Calculated properties

## orthorhombic Al4Cu2CoIr [No. 35], +1.5% uniaxial strain along [010]
DFT (r2SCAN) results
calculated band gap: 0.00 eV

## tetragonal Zn2Na2CSe [No. 99], +3% uniaxial strain along [110], other dimensions held
HSE06@PBE results
calculated band gap: 1.06 eV